First-principles data

## Co3Si [Cmcm], (100) surface, 9.3 Å film
CHGNet 0.3.0 (machine-learned potential) results
γ_surf: 1.7 J/m^2

## Cd₂Zn₃S₂Se₃ [Imm2], (100) surface, 4.0 Å thick film
BEEF-vdW results
remark: doubtful: it includes the strain energy of another functional's geometry
γ_surf: 0.3 J/m^2

## L21 ZrNi₂In, (110) surface, 6.6 Å thick film
PET-MAD-S 1.6 (machine-learned potential) results
γ_surf: 1.7 J/m^2

## BaAg₂SnS₂Se₂ [C2], (100) surface, 12.3 Å thick film
PET-OMat-S+D3(BJ) (machine-learned potential) results
γ_surf: 0.4 J/m^2

## SrZn₂Al₅ [Immm], (010) surface, 14.6 Å thick film
r²SCAN+D4 results
γ_surf: 1.0 J/m^2

## Sc2IrCoGa4 [Amm2], (010) surface, 10.2 Å film
PBEsol results
γ_surf: 1.8 J/m^2

## HfIrCuAl [F4̄3m], (110) surface, 6.6 Å thick film
r²SCAN+SOC results
γ_surf: 1.8 J/m^2

## Sc₃GaO [P6₃/mmc], (101̄0) surface, 21.0 Å thick film
r²SCAN+rVV10 results
γ_surf: 1.5 J/m^2

## ScRh₆Ga₅ [Cmmm], (010) surface, 12.8 Å thick film
optB88-vdW results
remark: doubtful: it includes the strain energy of another functional's geometry
γ_surf: 1.4 J/m^2

## Hf₂MoPtSi₂ [Pmn2₁], (110) surface, 9.7 Å thick film
r²SCAN+rVV10 results
γ_surf: 2.6 J/m^2

## Hg3STe2 [I-4m2], (100) surface, 4.5 Å film
PBEsol results
γ_surf: 0.1 J/m^2

## Nb₄AlB [P4/mcc], (101) surface, 7.7 Å thick film
MACE-MPA-0 (machine-learned potential) results
γ_surf: 2.2 J/m^2